When cubic nickel (Fm-3m, cubic) is calculated with GGA-PBE, the mean density of states in a window of roughly ±0.2 eV centred on EF is 1.698 states/eV per atom, the average vF is 2.770 10⁵ m/s, the spin polarisation of the electronic states near the Fermi level is -79.79 %, the Voigt–Reuss–Hill shear modulus is 93.30 GPa, the modulus of elasticity (Hill average) is 241.6 GPa and the C11 is 274.1 GPa. In experiments on it, the shear modulus is 79.3 GPa (polycrystal), the Young's modulus is 207 GPa (fcc, average) and the C11 is 250.8 GPa (fcc, single crystal, 300 K).